Simulation summary

Crystal & Symmetry & Case & Method & Energy relative to the unstrained cell [meV/atom] & Mean in-plane stress, positive in tension [GPa] \\
\hline
GaAl3AsSb3 & P3m1 & +2% biaxial strain in the (10-10) plane, other dimensions held & PET-OMAD-S (machine-learned potential) & 8.534 & 2.362 \\